Simulation summary

A C atom (in C6H15HfO3; bonded to 3 H and C; one of 3 alike) of the adsorbed product of the step O-H* + Hf(OEt)4 → O-Hf(OEt)3* + EtOH on hydroxylated α-cristobalite SiO<sub>2</sub>(101) (single silanols, 4.9 OH/nm²) (coverage 0.61 per nm²) was studied in HSE06 ΔSCF on r²SCAN+rVV10 geometries (remark: not checked against measurements; the product may have lower forms), where its core-level C 1s binding-energy shift (relative to C bonded to 3 H and C in gaseous Hf(OEt)4) equals -0.36 eV.

A C atom (bonded to H, 2 C and Mg; one of 5 alike) of intact adsorbed MgCp2 on Ru(0001), with a quarter layer of O in hcp hollows (2×2) (coverage 0.99 per nm²) was studied in RPBE ΔSCF on r²SCAN+rVV10 geometries (remark: not checked against measurements; partly dissociated, with a bond stretched by over 18%), where its core-level C 1s binding-energy shift (relative to C bonded to H, 2 C and Mg in gaseous MgCp2, after adding the adsorbate-free surface's work function) equals -0.69 eV.

Within r²SCAN ΔSCF, a complex of oxygen-site carbon and hafnium-site zirconium in monoclinic HfO<sub>2</sub> in P2<sub>1</sub>/c (charge -2, on the O site with 4 Hf at 2.14 to 2.25 Å, atom: C with 1 Zr at 2.10 Å, 3 Hf at 2.10 to 2.16 Å and 3 O at 2.64 to 2.73 Å, part of the defect) (remark: such values missed their lab check; less sure, as charge may have moved towards the hole) is found to have a C 1s core-level binding energy shift relative to interstitial C in charge state +4 of -12.34 eV and a core-hole screening contribution to the C 1s binding-energy shift with respect to the carbon interstitial with charge +4 of -1.54 eV.